Task: estimate the BEEF-vdW result for monoclinic Al16RhCuRu6 (space group C2/m) (biaxial ε∥ = +3%, (001) plane).
Answer: density of electronic states g(E) within roughly 0.4 eV on either side of the Fermi level 0.287 states/eV per atom

Q: What does HSE give for orthorhombic TaNb11 (space group Cmmm) (at a pressure of 9 GPa)?
A: The density of electronic states g(E) within roughly 0.4 eV on either side of the Fermi level is 1.143 states/eV per atom.

Q: What does HSE give for triclinic Ni12PtFeCo4 (space group P-1) ([100] axis strained uniaxially by -1%)?
A: The density of electronic states g(E) within roughly 0.4 eV on either side of the Fermi level is 0.265 states/eV per atom, the spin polarization P close to the Fermi level is -20.74 % and the maximum local spin moment is 3.337 μ_B.

Q: What does MS-B86bl give for trigonal TaZr3Se8 (space group P-3m1)?
A: The density of electronic states g(E) within roughly 0.4 eV on either side of the Fermi level is 0.259 states/eV per atom.

Task: estimate the GGA-PBEsol result for monoclinic Mo7W5 (space group P2/m) (biaxial ε∥ = +2%, (001) plane).
Answer: density of electronic states g(E) within roughly 0.4 eV on either side of the Fermi level 0.566 states/eV per atom, total energy per atom referenced to zero strain 17.99 meV/atom and mean in-plane normal stress in the tension-positive convention 9.553 GPa

Task: estimate the SCAN result for orthorhombic dimanganese boride (space group Fddd).
Answer: density of electronic states g(E) within roughly 0.4 eV on either side of the Fermi level 0.915 states/eV per atom

Q: What does LDA give for tetragonal W3CrTa4N4 (space group I4mm) (+3% biaxial strain in (001), no Poisson relaxation)?
A: The density of electronic states g(E) within roughly 0.4 eV on either side of the Fermi level is 0.338 states/eV per atom.

Q: What does PBEsol+SOC give for Fe2Ni9Pb (space group P4/mmm)?
A: The density of electronic states g(E) within roughly 0.4 eV on either side of the Fermi level is 0.851 states/eV per atom, the maximum local spin moment is 2.878 μ_B and the largest orbital moment magnitude on any atom is 0.053 μ_B.

Q: What does GGA-PBEsol give for monoclinic CrNbMo2W2C6 (space group Cm) (biaxial ε∥ = -2.4%, (001) plane)?
A: The density of electronic states g(E) within roughly 0.4 eV on either side of the Fermi level is 0.340 states/eV per atom, the total energy per atom referenced to zero strain is 29.22 meV/atom and the mean in-plane normal stress in the tension-positive convention is -20.18 GPa.

Q: What does HSE give for triclinic Fe2Ta2LaSr3O12 (space group P1) (magnetic ordering: ferromagnetic)?
A: The density of electronic states g(E) within roughly 0.4 eV on either side of the Fermi level is 0.112 states/eV per atom, the spin polarization P close to the Fermi level is -100 % and the maximum local spin moment is 3.978 μ_B.

Q: What does rVV10 give for tetragonal CdSn2S3 (space group I4/mmm) (atomic ordering with I4mm symmetry)?
A: The density of electronic states g(E) within roughly 0.4 eV on either side of the Fermi level is 0.082 states/eV per atom.

Q: What does AM05 give for VCu2 (space group Cmcm)?
A: The density of electronic states g(E) within roughly 0.4 eV on either side of the Fermi level is 0.945 states/eV per atom.